Simulation summary

Crystal & Space group & Theory & Result \\
\hline
Li4Ce3Sn4 & Immm & r2SCAN & Li–Li nearest-neighbor distance 2.76 Å; closest Li–Sn contact distance 2.81 Å; closest Ce–Sn contact distance 3.24 Å; closest Li–Ce contact distance 3.33 Å \\
SrGeSeO6 & P-31c & r2SCAN & average QTAIM charge of Sr 1.72 e; average QTAIM charge of Ge 2.54 e; average QTAIM charge of Se 2.91 e; average QTAIM charge of O -1.19 e \\
NaSrInBr6 & P-31c & r²SCAN+rVV10 & Bader volume averaged over Na sites 10.1 Å³; Bader volume averaged over Sr sites 19.5 Å³; Bader volume averaged over In sites 15.2 Å³; Bader volume averaged over Br sites 40.4 Å³ \\
Sr3Rh2Sn4 & C2/m & r2SCAN & average interband contribution to Im(ε) in the 800–2500 nm range 24 \\
Ba2ZnGe & P2_1/m & r2SCAN & magnitude of the Ge quadrupole coupling constant 19.1 MHz; highest zero-field quadrupole resonance frequency of the Ge nuclei 3.19 MHz \\
La2MgTcO6 & C2/m & r2SCAN & separation of the two highest valence bands in the VBM spin channel 0.16 eV \\
C22H32N6O6 & P-1 & r²SCAN+rVV10 shifted to the HSE06 gap & energy at which direct absorption first reaches 1 per micrometre 4.25 eV; computed blueshift of the absorption onset from the bandgap 0.01 eV; energy at which direct absorption first reaches 10 per micrometre 4.31 eV; direct optical absorption coefficient α at λ = 589 nm 0.00 per μm; ideal solar conversion efficiency of a 0.5 micron thick PV cell without phonon-assisted absorption 0.0 % \\
RbNaAgP & P2_1/m & r²SCAN + spin-orbit coupling & VB spin splitting 0.00 meV; valence-band spin-splitting coefficient α 0.00 eV Å; conduction-electron spin splitting 0.00 meV; spin-splitting parameter α of the conduction band 0.00 eV Å \\
Cd(OH)Br (cadmium hydroxide bromide) & P6_3mc & r²SCAN+rVV10 & energy separation between the two highest valence bands 0.00 eV \\
Ni8SbAs2 & C2/m & r2SCAN & density of states at the Fermi level with spin-orbit coupling 0.45 per eV per atom \\
Cu2NiSnS4 & P1 & r2SCAN & K0 76 GPa \\
Hf3CuAu2Al3 & P-62m & r2SCAN & (ρλ)_max (worst transport axis) 38.7 ×10⁻¹⁶ Ω m² \\